DFT results

Crystal	Space group	System	Functional	Remark	Result
AgInCl4	C2/m	-	PBE+D3(BJ)	-	Hill-averaged shear modulus G<sub>H</sub> 8.33 GPa; VRH Young's modulus 21.77 GPa; VRH Poisson's ratio 0.306
MnFe2Pt2Ni7	Pmmm	-	PET-OMat-S (machine-learned potential)	-	Hill-averaged shear modulus G<sub>H</sub> 93.17 GPa; VRH Young's modulus 236.8 GPa
rhombohedral MgZnSn<sub>2</sub>O<sub>6</sub>	R3, No. 146	-	rigid-ion Morse (force field)	-	Hill-averaged shear modulus G<sub>H</sub> 64.36 GPa; VRH Young's modulus 168.8 GPa; elastic tensor component C<sub>11</sub> 288.2 GPa; elastic tensor component C<sub>12</sub> 115.1 GPa; elastic tensor component C<sub>13</sub> 81.45 GPa; elastic tensor component C<sub>33</sub> 228.0 GPa
WZn3	Pm-3m	-	SevenNet-0 (machine-learned potential)	-	Hill-averaged shear modulus G<sub>H</sub> 35.78 GPa; VRH Young's modulus 98.97 GPa; elastic tensor component C<sub>11</sub> 175.3 GPa; elastic tensor component C<sub>12</sub> 124.2 GPa; elastic tensor component C<sub>44</sub> 44.81 GPa; VRH Poisson's ratio 0.383
rhombohedral MgZnSi<sub>2</sub>O<sub>6</sub>	R3, No. 146	-	rigid-ion Morse (force field)	-	Hill-averaged shear modulus G<sub>H</sub> 78.38 GPa; VRH Young's modulus 207.2 GPa; elastic tensor component C<sub>11</sub> 369.3 GPa; elastic tensor component C<sub>12</sub> 160.0 GPa; elastic tensor component C<sub>13</sub> 82.16 GPa; elastic tensor component C<sub>33</sub> 364.0 GPa
skutterudite iridium triantimonide	-	-	DFT (PBEsol)	-	Hill-averaged shear modulus G<sub>H</sub> 64.15 GPa; VRH Young's modulus 161.0 GPa; elastic tensor component C<sub>11</sub> 215.1 GPa; elastic tensor component C<sub>12</sub> 56.62 GPa; elastic tensor component C<sub>44</sub> 55.67 GPa
trigonal Cd<sub>3</sub>SSe<sub>2</sub>	P-3m1, No. 164	-	DFT (PBEsol)	-	Hill-averaged shear modulus G<sub>H</sub> 32.17 GPa; VRH Young's modulus 84.46 GPa; elastic tensor component C<sub>11</sub> 114.8 GPa; elastic tensor component C<sub>12</sub> 54.05 GPa; elastic tensor component C<sub>13</sub> 56.75 GPa; elastic tensor component C<sub>33</sub> 112.3 GPa
hexagonal K<sub>6</sub>MnO<sub>4</sub>	P6<sub>3</sub>mc, No. 186	-	PET-OMat-S (machine-learned potential)	-	Hill-averaged shear modulus G<sub>H</sub> 15.94 GPa; VRH Young's modulus 40.70 GPa; elastic tensor component C<sub>11</sub> 50.79 GPa; elastic tensor component C<sub>12</sub> 20.65 GPa; elastic tensor component C<sub>13</sub> 16.84 GPa; elastic tensor component C<sub>33</sub> 64.14 GPa
In2GaPAs2	I-4m2	-	DFT (LDA)	doubtful	Hill-averaged shear modulus G<sub>H</sub> 33.59 GPa; VRH Young's modulus 85.93 GPa; elastic tensor component C<sub>11</sub> 115.3 GPa; elastic tensor component C<sub>12</sub> 29.92 GPa; elastic tensor component C<sub>13</sub> 49.22 GPa; elastic tensor component C<sub>33</sub> 96.28 GPa
hexagonal InY<sub>6</sub>Li	P-6m2, No. 187	-	PET-MAD-S 1.6 (machine-learned potential)	-	Hill-averaged shear modulus G<sub>H</sub> 18.83 GPa; VRH Young's modulus 48.57 GPa; elastic tensor component C<sub>11</sub> 67.56 GPa; elastic tensor component C<sub>12</sub> 29.18 GPa; elastic tensor component C<sub>13</sub> 19.60 GPa; elastic tensor component C<sub>33</sub> 74.18 GPa
tetragonal Cd<sub>2</sub>Mn<sub>3</sub>O<sub>5</sub>	I4/mmm, No. 139	-	MACE-MPA-0 (machine-learned potential)	-	Hill-averaged shear modulus G<sub>H</sub> 53.30 GPa; VRH Young's modulus 143.2 GPa; elastic tensor component C<sub>11</sub> 238.3 GPa; elastic tensor component C<sub>12</sub> 107.0 GPa; elastic tensor component C<sub>13</sub> 122.2 GPa; elastic tensor component C<sub>33</sub> 196.7 GPa
cubic magnesium monosulfide	F-43m, No. 216	-	PBE+D3(BJ)	-	Hill-averaged shear modulus G<sub>H</sub> 18.55 GPa; VRH Young's modulus 50.49 GPa; elastic tensor component C<sub>11</sub> 73.17 GPa; elastic tensor component C<sub>12</sub> 54.20 GPa; elastic tensor component C<sub>44</sub> 28.99 GPa
tetragonal RbMgBi	P4/nmm, No. 129	constrained to the KMgBi lattice	PET-OMAD-S (machine-learned potential)	-	Hill-averaged shear modulus G<sub>H</sub> 11.99 GPa; VRH Young's modulus 31.11 GPa; elastic tensor component C<sub>11</sub> 48.27 GPa; elastic tensor component C<sub>12</sub> 13.89 GPa; elastic tensor component C<sub>13</sub> 16.87 GPa; elastic tensor component C<sub>33</sub> 39.43 GPa
trigonal HfZrNbN<sub>3</sub>	P-3m1, No. 164	-	PET-OMat-S (machine-learned potential)	-	Hill-averaged shear modulus G<sub>H</sub> 122.2 GPa; VRH Young's modulus 316.4 GPa; elastic tensor component C<sub>11</sub> 410.1 GPa; elastic tensor component C<sub>12</sub> 162.3 GPa; elastic tensor component C<sub>13</sub> 200.4 GPa; elastic tensor component C<sub>33</sub> 366.1 GPa
rhombohedral Mg<sub>2</sub>PBr	R3m, No. 160	-	vdW-DF-cx	-	Hill-averaged shear modulus G<sub>H</sub> 9.93 GPa; VRH Young's modulus 26.77 GPa; elastic tensor component C<sub>11</sub> 63.30 GPa; elastic tensor component C<sub>12</sub> 37.03 GPa; elastic tensor component C<sub>13</sub> 13.32 GPa
rhombohedral HfTaCSi	R3m, No. 160	-	PET-OMat-S (machine-learned potential)	-	Hill-averaged shear modulus G<sub>H</sub> 42.36 GPa; VRH Young's modulus 117.7 GPa; elastic tensor component C<sub>11</sub> 259.3 GPa; elastic tensor component C<sub>12</sub> 122.3 GPa; elastic tensor component C<sub>13</sub> 136.8 GPa; elastic tensor component C<sub>33</sub> 286.4 GPa